Calculated properties

Q: What does RPBE give for Ir on Si's site paired with one Si vacancy in IrSi in Pnma (remark: the same calculation in r2SCAN missed its lab check on diffusion in compounds; the perfect crystal would probably distort at 0 K; the crystal distorts easily, so it may depend on the cell; may not be converged with the cell's size)?
A: The effective defect formation energy in the stoichiometric compound at 300 °C is 2.97 eV.

Q: What does PBEsol give for an adsorbed Si atom on C40 VSi2(10-12) with Si termination (ideal surface with the energetically preferred termination) (remark: not checked against measurements; uses lower magnetic states in which it wasn't relaxed; this ideal face wouldn't be stable in equilibrium)?
A: The E_f^eff at 300 °C (relative to stoichiometric bulk) is 0.07 eV.

Task: estimate the RPBE result for the Al adatom on Al-terminated D023 Al3Zr(101) (ideal surface with the energetically preferred termination) (remark: not checked against measurements).
Answer: E_f^eff at 300 °C (relative to stoichiometric bulk) 0.61 eV

Task: estimate the r²SCAN result for the Al vacancy on Al/Ta-terminated D022 Al3Ta(112) (unreconstructed surface) (remark: not checked against measurements; its lowest form is Ta vacancy plus Ta on Al's site).
Answer: E_f^eff at 300 °C (relative to stoichiometric bulk) 1.25 eV

Task: estimate the r²SCAN result for Rh–Al vacancy pair in RhAl in Pm-3m (remark: this method missed its lab check on diffusion in compounds).
Answer: effective defect formation energy in the stoichiometric compound at 300 °C 1.90 eV

Task: estimate the RPBE result for the W vacancy on Si-terminated W5Si3-type W5Si3(110) (top atoms shifted to the lowest form found in the cut's own cell) (remark: not checked against measurements).
Answer: E_f^eff at 300 °C (relative to stoichiometric bulk) 1.49 eV

Task: estimate the PBEsol result for interstitial Si in Rh2Si in Pnma (remark: not checked against measurements).
Answer: effective defect formation energy in the stoichiometric compound at 300 °C 4.03 eV

Q: What does RPBE give for Pt vacancy in Pt2Si in I4/mmm (remark: the same calculation in r2SCAN missed its lab check on diffusion in compounds)?
A: The effective defect formation energy in the stoichiometric compound at 300 °C is 1.05 eV.

Q: What does RPBE give for a vacant Al site at the Ca-terminated (311) surface of C15-phase Al2Ca (ideal surface with the energetically preferred termination) (remark: not checked against measurements; this ideal face wouldn't be stable in equilibrium)?
A: The E_f^eff at 300 °C (relative to stoichiometric bulk) is 0.20 eV.

Task: estimate the r²SCAN result for the silicon vacancy (V_Si) in NiSi2 in Fm-3m (remark: this method missed its lab check on diffusion in compounds; which defect holds an off-stoichiometry is unsure).
Answer: effective defect formation energy in the stoichiometric compound at 300 °C 0.61 eV

Task: estimate the r²SCAN result for a single calcium atom adsorbed on the Al-terminated (101) facet of I4/mmm-structured Al4Ca (ideal surface with the energetically preferred termination) (remark: not checked against measurements; this ideal face wouldn't be stable in equilibrium).
Answer: E_f^eff at 300 °C (relative to stoichiometric bulk) -0.55 eV

Q: What does RPBE give for the Al adatom on Al-terminated Cmmm Al2Ti(110) (unreconstructed, most stable termination, a < b) (remark: not checked against measurements; uses lower magnetic states in which it wasn't relaxed; this ideal face wouldn't be stable in equilibrium)?
A: The E_f^eff at 300 °C (relative to stoichiometric bulk) is 0.09 eV.

Task: estimate the PBEsol result for Pd–Al vacancy pair in Pd2Al3 in P-3m1 (remark: the same calculation in r2SCAN missed its lab check on diffusion in compounds).
Answer: effective defect formation energy in the stoichiometric compound at 300 °C 2.84 eV

Task: estimate the PBEsol result for the Ni adatom on Al-terminated D513 Ni2Al3(10-11) (ideal surface with the energetically preferred termination) (remark: not checked against measurements).
Answer: E_f^eff at 300 °C (relative to stoichiometric bulk) 0.75 eV

Task: estimate the RPBE result for the Al adatom on the CuAl(110) surface terminated by Al atoms (bulk space group C2/m) (ideal bulk cut, most stable termination, unit cell with β = 125°) (remark: not checked against measurements; this ideal face wouldn't be stable in equilibrium).
Answer: E_f^eff at 300 °C (relative to stoichiometric bulk) -0.06 eV

Task: estimate the PBEsol result for the Sc adatom on Al/Sc-terminated L12 Al3Sc(211) (ideal cut, lowest-energy termination) (remark: not checked against measurements).
Answer: E_f^eff at 300 °C (relative to stoichiometric bulk) 1.36 eV

Q: What does r²SCAN give for the Si adatom on Pd/Si-terminated Fe2P-type Pd2Si(0001) (ideal cut, lowest-energy termination) (remark: not checked against measurements; the crystal distorts easily, so it may depend on the cell)?
A: The E_f^eff at 300 °C (relative to stoichiometric bulk) is 0.59 eV.

Task: estimate the PBEsol result for V_Al on the Al-terminated (111) surface of CsCl-type NiAl (ideal surface with the energetically preferred termination) (remark: not checked against measurements; this ideal face wouldn't be stable in equilibrium).
Answer: E_f^eff at 300 °C (relative to stoichiometric bulk) 0.53 eV

Task: estimate the PBEsol result for a native silicon interstitial (Si_i) in RhSi in Pnma (remark: not checked against measurements).
Answer: effective defect formation energy in the stoichiometric compound at 300 °C 3.07 eV

Q: What does PBEsol give for the Al vacancy on Al-terminated A15 Mo3Al(111) (ideal cut, lowest-energy termination) (remark: not checked against measurements; its lowest form is Al vacancy plus Al on Mo's site plus Mo on Al's site; this ideal face wouldn't be stable in equilibrium)?
A: The E_f^eff at 300 °C (relative to stoichiometric bulk) is 0.42 eV.

Q: What does RPBE give for complex of one Y atom on an Al site and one Al vacancy in Al2Y in Fd-3m (remark: the same calculation in r2SCAN missed its lab check on diffusion in compounds)?
A: The effective defect formation energy in the stoichiometric compound at 300 °C is 2.82 eV.

Task: estimate the RPBE result for the Si vacancy on Si-terminated MnP-type PdSi(100) (ideal cut) (remark: not checked against measurements; another, rearranged cut of this plane is lower; this ideal face wouldn't be stable in equilibrium).
Answer: E_f^eff at 300 °C (relative to stoichiometric bulk) 0.03 eV

Task: estimate the RPBE result for a native aluminum interstitial (Al_i) in PtAl2 in Fm-3m (remark: not checked against measurements).
Answer: effective defect formation energy in the stoichiometric compound at 300 °C 0.57 eV

Task: estimate the RPBE result for complex of one Nb atom on an Si site and one Si vacancy in NbSi2 in P6_222 (remark: the same calculation in r2SCAN missed its lab check on diffusion in compounds).
Answer: effective defect formation energy in the stoichiometric compound at 300 °C 4.02 eV

Task: estimate the RPBE result for the tantalum vacancy on the silicon/tantalum-terminated (11-20) face of C40-type TaSi2 (ideal surface with the energetically preferred termination) (remark: not checked against measurements; a lower form of the defect may exist; this ideal face wouldn't be stable in equilibrium).
Answer: E_f^eff at 300 °C (relative to stoichiometric bulk) 0.09 eV

Q: What does PBEsol give for the molybdenum vacancy (V_Mo) in Mo5Si3 in I4/mcm (remark: the same calculation in r2SCAN missed its lab check on diffusion in compounds)?
A: The effective defect formation energy in the stoichiometric compound at 300 °C is 1.16 eV.

Q: What does r²SCAN give for the Al adatom on Al-terminated θ-CuAl2(001) (ideal surface with the energetically preferred termination) (remark: not checked against measurements)?
A: The E_f^eff at 300 °C (relative to stoichiometric bulk) is 0.57 eV.

Task: estimate the r²SCAN result for the Si adatom on Hf/Si-terminated C49 HfSi2(001) (ideal cut) (remark: not checked against measurements; uses lower magnetic states in which it wasn't relaxed; this ideal face wouldn't be stable in equilibrium).
Answer: E_f^eff at 300 °C (relative to stoichiometric bulk) -0.65 eV

Task: estimate the r²SCAN result for an adsorbed Ru atom on Si-terminated RuSi(111) (CsCl type) (ideal surface with the energetically preferred termination) (remark: not checked against measurements; this ideal face wouldn't be stable in equilibrium).
Answer: E_f^eff at 300 °C (relative to stoichiometric bulk) 1.30 eV

Q: What does r²SCAN give for a native lanthanum interstitial (La_i) in Al2La in Fd-3m (remark: not checked against measurements; its lowest form is La on Al's site plus Al interstitial)?
A: The effective defect formation energy in the stoichiometric compound at 300 °C is 4.25 eV and the complex binding energy (positive means attraction) for La on Al's site and Al interstitial is 0.70 eV.

Task: estimate the r²SCAN result for V_Si on the Si-terminated (111) surface of CsCl-type OsSi (ideal surface with the energetically preferred termination) (remark: not checked against measurements; this ideal face wouldn't be stable in equilibrium; uses lower magnetic states in which it wasn't relaxed).
Answer: E_f^eff at 300 °C (relative to stoichiometric bulk) 2.00 eV

Task: estimate the r²SCAN result for the hafnium monovacancy on the mixed hafnium–silicon termination of FeB-type HfSi(110) (unreconstructed surface) (remark: not checked against measurements; another, rearranged cut of this plane is lower; this ideal face wouldn't be stable in equilibrium).
Answer: E_f^eff at 300 °C (relative to stoichiometric bulk) -0.14 eV